Computed values

beta-Si₃N₄, zinc-on-silicon substitution (Zn_{Si}), defect charge -2, conc. 1E20 cm-3, w/o free-carrier scattering, directional avg. by r2SCAN + T-matrix and Boltzmann transport (remark: this method missed its lab check on dopants that give free carriers; the defect's scattering is probably a little low; may not be converged in the phonon mesh; this method makes the pure crystal's conductivity far too high) -> extra thermal resistivity at T = 300 K 7.9 m K/kW